First-principles data

Within transition-state theory on rev-vdW-DF2//r²SCAN+rVV10, bis(2,4-dimethylpentadienyl)ruthenium adsorbed on amorphous SiO2 surface bearing 4.1 OH groups per nm² (1.45 nm² slab cell, gas phase at 10 Pa) (remark: not checked against measurements; one patch of a glass that a learned potential made; the slab has a lower form) is found to have a base-10 logarithm of the equilibrium fractional coverage of the intact adsorbate at 250 °C, without reactions of -4.1.